Calculated properties

r2SCAN ΔSCF gives an In atom (with a share of the trapped electrons; neighbours O at 2.08, 2.08, 2.32 and 2.36 Å; nearest metal In at 2.91 Å; 3.43 Å from the defect) at interstitial H (charge -1; as a hydroxyl; nearest metals Zn at 2.5 Å, Zn at 2.6 Å, Zn at 2.7 Å, Zn at 2.8 Å and Zn at 2.9 Å) in non-crystalline In-Zn oxide of metal composition In:Zn = 1:2 (remark: not checked against measurements; a learned potential made the glass; it may ionize in a larger cell; metals trap two of the electrons, and in HSE06 such forms are almost never as stable as charge +1; includes a lasting rearrangement of the glass; without the cell's charged background, about 0.2 eV higher per unit of positive charge) an In 3d binding energy relative to the average for indium in the defect-free film of -0.39 eV.
LAK ΔSCF on r2SCAN geometries predicts that an In atom (with a share of the trapped electrons; neighbours O at 2.14, 2.20, 2.20, 2.28 and 2.30 Å; nearest metal In at 3.14 Å; 2.22 Å from the defect) at an O vacancy (charge 0; the missing O was bonded to 4 In; nearest metals In at 2.0 Å, In at 2.2 Å, In at 2.5 Å, In at 2.5 Å and In at 3.4 Å) in In₂O₃ (amorphous) (remark: not checked against measurements; a learned potential made the glass; it may ionize in a larger cell) has an In 3d binding energy relative to the average for indium in the defect-free film of -0.55 eV.
r2SCAN ΔSCF predicts that an In atom (neighbours O at 2.11, 2.16, 2.17, 2.23, 2.39 and 2.41 Å; nearest metal Ga at 3.06 Å; 3.08 Å from the defect) at interstitial H (charge +1; as a hydroxyl; nearest metals Ga at 2.5 Å, In at 2.6 Å, In at 2.8 Å, In at 3.1 Å and In at 3.3 Å) in amorphous phase of In-Ga-Zn-O with 3:2:1 cation stoichiometry (remark: not checked against measurements; a learned potential made the glass; without the cell's charged background, about 0.2 eV higher per unit of positive charge) has an In 3d binding energy relative to the average for indium in the defect-free film of 0.63 eV.
HSE06 ΔSCF on r2SCAN geometries predicts that the point defect Cu(In) in InP (charge -2, atom: In with 4 P at 2.53 to 2.59 Å, 4.1 Å from the defect) (remark: such values missed their lab check, which had only other elements; one k-point can split like atoms by about 0.3 eV) has an E_B(In 3d) − E_B(In 3d, perfect crystal) of -0.60 eV.